Computed values

r2SCAN predicts that an O atom (bonded to 1 Ga and 2 Zn; 3.96 Å from the defect) at an O vacancy holding one H (charge +1; as H on metal; the missing O was bonded to 2 Ga and 1 Zn; nearest metals Zn at 2.0 Å, Ga at 2.5 Å, Ga at 3.3 Å, In at 3.6 Å and In at 3.7 Å) in InGaZnO4 (amorphous, low density, 4.75 g/cm³) (remark: such values missed their lab check; a learned potential made the glass; includes a lasting rearrangement of the glass) has an electric quadrupole coupling constant C_Q of the O-17 nucleus of 4.92 MHz and an asymmetry ηQ of the quadrupole coupling tensor of 0.83.